Computed values

Compound; Case; Method; Average Y–O(carboxyl) bond length [angstrom]; Mean bond length ⟨Y–O_w⟩ [angstrom]; Number of solute–H···OH₂ hydrogen bonds to the outer waters; Number of H-bonds accepted from outer-shell waters
[Y(C3H2O4)(H2O)5]⁺ in aqueous solution; "capped trigonal prismatic, singlet, ligand bound by 2 carboxyl O; ligand, in any protonation state: malonate"; B3LYP-D4/C-PCM with 12 explicit outer waters; 2.278; 2.382; 10; 6